Calculated properties

| crystal | symmetry | case | functional | remark | CBM depth below vacuum [eV] | experiment |
|---|---|---|---|---|---|---|
| Sr6Y2Al4O15 | C2 | (100) surface, ending in O over SrYO and Al, from the bulk band edges | hybrid DFT (HSE06) | - | -0.35 | - |
| orthorhombic MgSrSi | Pnma | (1 0 0)-oriented surface, terminated by Sr over Mg, from the bulk band edges | DFT (r2SCAN) | - | 1.57 | - |
| monoclinic ZnMgSe₂ | Cm | (3 0 1̄)-oriented surface, terminated by ZnMgSe2 over ZnMgSe2, from the bulk band edges | r²SCAN+rVV10 | - | 3.78 | - |
| monoclinic Hg₃Tl₂S₄ | C2/c | (0 0 1)-oriented surface, terminated by Tl over S, from the bulk band edges | hybrid DFT (HSE06) | - | 3.14 | - |
| monoclinic NiSnS₂O₈ | C2/m | (0 0 1)-oriented surface, terminated by a half layer of Sn over O, from the bulk band edges | r²SCAN+U | - | 2.60 | - |
| monoclinic RbSmC₂O₆ | C2/c | (1 1 0)-oriented surface, terminated by O over Rb, from the bulk band edges | DFT (r2SCAN) | 4f levels left out | 1.90 | - |
| monoclinic CuI₂O₆ | P2₁ | (1 0 1̄)-oriented surface, terminated by O (out of IO) over O, I (out of IO) and IO, from the bulk band edges | hybrid DFT (HSE06) | - | 4.22 | - |
| orthorhombic Cs₂Te₂ | Pbam | (1 0 0)-oriented surface, terminated by Cs over Te, from the bulk band edges | hybrid DFT (HSE06) | - | 0.76 | - |
| orthorhombic MgBaH₄ | Cmcm | (1 0 0)-oriented surface, terminated by MgBaH4 over MgBaH4, from the bulk band edges | hybrid DFT (HSE06) | - | 0.59 | - |
| Ba3SrRu2O9 | C2/c | (010) surface, ending in half a plane of Ba2Sr2 over O, from the bulk band edges | hybrid DFT (HSE06) | - | 1.11 | - |
| Mg(OH)F | Pnma | (100) surface, ending in F over Mg, from the bulk band edges | DFT (r2SCAN) | - | 1.78 | - |
| tetragonal SnLi₂F₆ | P4₂/mnm | (1 1 0)-oriented surface, terminated by F (out of 3 F) over 2 F (out of 3 F) and Li₄Sn₂F₆, from the bulk band edges | DFT (r2SCAN) | - | 4.56 | - |
| SiO2 | P6322 | (10-10) surface, ending in half a plane of O over Si2O, from the bulk band edges | DFT (r2SCAN) | - | 2.32 | SiO2 (phase not stated): electron affinity 0.9 eV |
| C4H8K2N4NiO10 | P21/c | (001) surface, ending in H (out of H2ON) over HO, half a plane of O, half a plane of O, N, K, HON (out of H2ON) and C, from the bulk band edges | r²SCAN+U+rVV10 | - | 2.60 | - |
| triclinic AlGa₃O₆ | P1̄ | (0 1 1)-oriented surface, terminated by Ga over O, from the bulk band edges | DFT (r2SCAN) | - | 4.72 | - |
| triclinic C₂₄H₂₂Na₂O₁₂P₄ | P1̄ | (0 0 1)-oriented surface, terminated by Na over O, from the bulk band edges | hybrid DFT (HSE06) | - | 1.71 | - |
| tetragonal Ga₂CuAgSe₄ | I4̄ | (1 0 1)-oriented surface, terminated by Ag over Se and Cu, from the bulk band edges | DFT (r2SCAN) | - | 4.52 | - |
| triclinic Sb₁₆Se₂₁S₃ | P1̄ | (1̄ 1 2)-oriented surface, terminated by Se₃S over Sb₈Se₆, from the bulk band edges | r²SCAN+rVV10 | - | 4.19 | - |
| orthorhombic SnZnAsP | I2₁2₁2₁ | (0 1 1)-oriented surface, terminated by a half layer of As over Zn, from the bulk band edges | DFT (r2SCAN) | - | 3.95 | - |
| CaC2-type BaO₂ | - | (1 0 5)-oriented surface, terminated by a half layer of BaO₂ over BaO₂, from the bulk band edges | DFT (r2SCAN) | - | 1.20 | - |
| monoclinic CuCaP₄O₁₂ | C2/c | (0 0 1)-oriented surface, terminated by 2 O over O, from the bulk band edges | hybrid DFT (HSE06) | - | 5.75 | - |
| tetragonal Ti₄Sr₃BaO₁₂ | I4mm | (1 1 0)-oriented surface, terminated by a half layer of O over Sr₂Ti₂O₂, from the bulk band edges | DFT (r2SCAN) | - | 4.12 | - |
| tetragonal SnZn₂SiAs₄ | I4̄2m | (1 0 1)-oriented surface, terminated by Sn over As, from the bulk band edges | hybrid DFT (HSE06) | - | 3.91 | - |
| YCrO4F | C2/m | (110) surface, ending in F over O, from the bulk band edges | DFT (r2SCAN) | - | 6.46 | - |